DFT results

crystal	system	method	remark	oxygen-17 quadrupolar coupling C_Q [MHz]
amorphous In-Zn mixed oxide with a molar In-to-Zn ratio of 1:1	O atom (bonded to 3 In and 1 Zn; 2.85 Å from the defect) at an O vacancy (charge 0; the missing O was bonded to 1 In and 3 Zn; nearest metals In at 1.5 Å, Zn at 1.7 Å, Zn at 2.4 Å, Zn at 2.4 Å and In at 3.4 Å)	HSE06 on r2SCAN geometries	such values missed their lab check; a learned potential made the glass	2.01
amorphous In-Ga-Zn oxide (In:Ga:Zn = 2:1:2)	O atom (bonded to 2 In and 1 Zn; 3.67 Å from the defect) at interstitial H (charge -1; as a hydroxyl; nearest metals Zn at 2.3 Å, Zn at 2.4 Å, In at 2.5 Å, In at 2.7 Å and In at 3.3 Å)	LAK on r2SCAN geometries	such values missed their lab check; a learned potential made the glass; metals trap two of the electrons, and in HSE06 such forms are almost never as stable as charge +1; includes a lasting rearrangement of the glass	3.31
amorphous In-Ga-Zn-O (In:Ga:Zn = 1:2:1)	O atom (bonded to 1 Ga and 2 Zn at 1.83 to 2.00 Å), defect-free, quenched sample 4	HSE06 on r2SCAN geometries	such values missed their lab check; a learned potential made the glass	4.19
amorphous In-Ga-Zn-O (In:Ga:Zn = 1:3:6)	O atom (bonded to 4 Zn; 3.78 Å from the defect) at an O vacancy holding one H (charge -1; as H on metal; the missing O was bonded to 2 Ga and 2 Zn; nearest metals Ga at 1.3 Å, Zn at 1.8 Å, Zn at 2.0 Å, Zn at 3.1 Å and Ga at 3.6 Å)	HSE06 on r2SCAN geometries	such values missed their lab check; a learned potential made the glass; metals trap two of the electrons, and in HSE06 such forms are almost never as stable as charge +1; includes a lasting rearrangement of the glass	1.91